According to HSE06, GeSi2 (space group I41/amd, No. 141) has a calculated maximum gap around the Fermi energy of 1.026 eV and a calculated gap between the highest occupied and lowest unoccupied levels of 1.026 eV.